Computed values

crystal & symmetry & method & remark & result & measured \\
\hline
fcc Al (111) deposited on CrB-type TaB (111) & - & r2SCAN+rVV10 & - & work of separation 3.25 J/m²; shortest distance across 2.18 Å; contact potential -0.266 eV & - \\
FeB-type HfB & Pnma & r2SCAN+rVV10 & - & energy of formation -0.82 eV/atom & HfB (phase not stated): formation enthalpy -47 kcal/mol (298 K) \\
Cmcm Hf3AlN(001) on P4mm BaTiO3(110) & - & r2SCAN+rVV10 with HSE06 band edges & this method failed a lab check: a barrier's change between two metals on one substrate & electron barrier -0.0137 eV; hole barrier 3.30 eV & - \\
R-3m RbHoS2(0001) on P63mc CdBr2(0001) & - & r2SCAN+rVV10 with HSE06 band edges & 4f levels left out & valence offset (film less substrate) 3.61 eV; conduction offset (film less substrate) 2.88 eV & - \\
GaAs0.9375P0.0625/AlAs0.875P0.125 on GaAs(001) & - & HSE06 + spin-orbit coupling & - & electron barrier from the first layer into the second 0.00327 eV; hole barrier from the first layer into the second 0.616 eV; calculated first layer's gap 1.35 eV; calculated second layer's gap 1.97 eV & - \\
orthorhombic Fe$_3$C (010) on a trigonal BaMg$_2$P$_2$ (0001) substrate, coincidence cell 2 & - & r2SCAN+rVV10 with HSE06 band edges & this method failed a lab check: a barrier's change between two metals on one substrate & electron barrier 0.166 eV; hole barrier 1.59 eV & - \\
Pm-3m Ti3AlC(110) on P6/mmm SrPd5(10-10) & - & r2SCAN+rVV10 & - & work of separation 5.66 J/m²; shortest distance across 2.41 Å; contact potential -1.94 eV & - \\
MoSi2-type TaNi$_2$ (110) deposited on D03 LaMg$_3$ (111) & - & r2SCAN+rVV10 & - & work of separation 2.80 J/m²; shortest distance across 2.48 Å; contact potential 1.47 eV & - \\
rhombohedral ZnAlSbTe(10$\bar{1}$1) & R3m, rhombohedral & DFT (r2SCAN) & may be polar & surface energy 0.68 J/m2 & - \\
orthorhombic Cu$_3$Sn (100) deposited on orthorhombic PbCl$_2$ (001) & - & r2SCAN+rVV10 & this method failed a lab check: work of separation & work of separation 0.406 J/m² & - \\
Pm-3m BaMoO3(100) on I-4 Zr3Te(100) & - & r2SCAN+rVV10 & - & work of separation 3.13 J/m²; shortest distance across 2.10 Å; contact potential -0.0233 eV & - \\
antifluorite Na$_2$O (111)/tetragonal TlInSe$_2$ (110) heterojunction & - & r2SCAN+rVV10 with HSE06 band edges & - & valence offset (film less substrate) -0.999 eV; conduction offset (film less substrate) 1.64 eV & - \\
NiSb on amorphous HfO2 & - & r2SCAN with HSE06 band edges & a learned potential made the glass; doubtful & hole barrier 3.06 eV & - \\
tetragonal ZrH$_2$ (101) deposited on rock-salt NdTe (100) & - & r2SCAN+rVV10 & - & work of separation 1.07 J/m²; shortest distance across 2.32 Å; contact potential 0.642 eV & - \\
Au (001) coating on HfO$_2$ (210) (polar orthorhombic hafnia type) & - & r2SCAN+rVV10 & - & spacing 2.05 Å & - \\
hexagonal Mg (0001) deposited on orthorhombic InGaN$_2$ (010) [wurtzite (10-10)], coincidence cell 3 & - & r2SCAN+rVV10 & - & shortest distance across 2.03 Å; interface dipole -0.382 eV & - \\